Calculated properties

* gaseous BF, name: boron monofluoride: binary-encounter-Bethe (BEB) theory on Hartree-Fock orbitals with an ωB97M-V threshold (remark: this method missed its lab check) maximum total EI cross section 2.71 Å²
* gaseous Sn(dmamp), name: (1-dimethylamino-2-methyl-2-propoxo)tin: binary-encounter-Bethe (BEB) theory on Hartree-Fock orbitals with an ωB97M-V threshold (remark: this method missed its lab check) maximum total EI cross section 23.2 Å²